According to DFT (r2SCAN), RuBiSr<sub>2</sub>O<sub>6</sub> (P2<sub>1</sub>/c, monoclinic) has a bulk modulus divided by modulus of rigidity of 2.43, a longitudinal speed of sound of 5.61 km s⁻¹, a shear sound velocity of 2.89 km s⁻¹, an average sound velocity of 3.24 km s⁻¹, a Debye characteristic temperature of 398 K and an amorphous limit of the lattice thermal conductivity of 1.1 W/m-K.
At the r2SCAN+rVV10 level, C9H16BNS (#9) shows a convex hull distance ΔE<sub>hull</sub> of 165 meV per atom, a cohesive energy (E<sub>coh</sub>) of 4.44 eV per atom and a mass density of 1.19 g/cm³.
According to DFT (r2SCAN), AlTaRu<sub>2</sub> (P4/mmm, tetragonal) has an intensity reflection coefficient at 450 nm of 55 %, an intensity reflection coefficient at 550 nm of 51 %, an intensity reflection coefficient at 633 nm of 48 % and an intensity reflection coefficient at 650 nm of 48 %.
At the DFT (r2SCAN) level, RhNi<sub>2</sub>MgB (P4/mmm, tetragonal) shows a mean Bader charge on magnesium atoms of 1.61 e, a mean Bader charge on nickel atoms of -0.25 e, a mean Bader charge on rhodium atoms of -0.85 e and a mean Bader charge on boron atoms of -0.26 e.
According to r2SCAN+rVV10, Y4GeBi2Se (P2/m) has an imaginary part of the dielectric constant due to interband transitions at 0.5 eV of 22, an imaginary part of the dielectric constant due to interband transitions at 0.75 eV of 12, an imaginary part of the dielectric constant due to interband transitions at 1 eV of 15, an imaginary part of the dielectric constant due to interband transitions at 1.25 eV of 13, an imaginary part of the dielectric constant due to interband transitions at 1.5 eV of 12 and an imaginary part of the dielectric constant due to interband transitions at 2 eV of 11.
At the DFT (r2SCAN) level, YbGa2 (P63/mmc) (remark: metallic, and in good metals electrons carry most of the heat) shows a bulk modulus divided by modulus of rigidity of 1.28, a longitudinal speed of sound of 3.92 km s⁻¹, a shear sound velocity of 2.42 km s⁻¹, an average sound velocity of 2.67 km s⁻¹, a Debye characteristic temperature of 293 K and an amorphous limit of the lattice thermal conductivity of 0.66 W/m-K.
At the DFT (r2SCAN) level, NpCsSbO<sub>6</sub> (Imma, orthorhombic) shows a computed minimum direct band gap of 1.69 eV and a computed band gap including spin-orbit coupling of 1.53 eV.
According to r2SCAN+rVV10, CrGd<sub>8</sub>Te<sub>13</sub>Cl (Cmc2<sub>1</sub>, orthorhombic) has a DOS at E<sub>F</sub> with SOC of 0.05 per eV per atom.
At the DFT (r2SCAN) level, Au<sub>4</sub>Ta<sub>3</sub> (I4/mmm, tetragonal) shows a (ρλ)_max (worst transport axis) of 58.0 ×10⁻¹⁶ Ω m².
According to r2SCAN+U, Ni<sub>2</sub>LiO<sub>4</sub> (Imma, orthorhombic) has an average volume per atom of 9.2 Å^3/atom.
According to DFT (r2SCAN), ZnPt<sub>5</sub>Y<sub>4</sub> (C2/m, monoclinic) has a wavelength of the dip in reflectivity of 580 nm and a reflectance at the dip of 45 %.
According to DFT (r2SCAN), Pd<sub>2</sub>BaSi (Pmmn, orthorhombic) has a Bader volume averaged over Ba sites of 28.3 Å^3, a Bader volume averaged over Pd sites of 22.2 Å^3 and a Bader volume averaged over Si sites of 18.9 Å^3.
According to DFT (r2SCAN), ZnRa<sub>2</sub>F<sub>6</sub> (I4/mmm, tetragonal) has an energy separation ΔE to the next valence band of 0.29 eV.
According to r2SCAN+U, FeLiP<sub>3</sub>O<sub>9</sub> (P2<sub>1</sub>2<sub>1</sub>2<sub>1</sub>, orthorhombic) has a bandgap pressure coefficient α<sub>P</sub> of -21.5 meV/GPa, a computed band gap volume deformation potential of 1.65 eV, a computed hydrostatic deformation potential of the lowest direct gap (dE/d ln V) of 1.58 eV, a d ln μ/d ln V of the magnetic moment μ of 0.00 and a bulk modulus B of 76.7 GPa.
According to DFT (r2SCAN), Ir<sub>7</sub>Ce<sub>2</sub> (R-3m, rhombohedral) has an E<sub>f</sub> of -0.58 eV per atom.
According to r2SCAN shifted to the HSE06 gap, germanium oxide (C2, monoclinic) has an index of refraction at 589 nm along a principal axis tilted 48° from a of 1.58, a n<sub>b</sub>(589 nm) of 1.58 and an index of refraction at 589 nm for light polarized 22° from the c-axis of 1.59. Measurements on GeO2 (α-quartz type, P3121) find a refractive index of 1.695 (in the basal plane).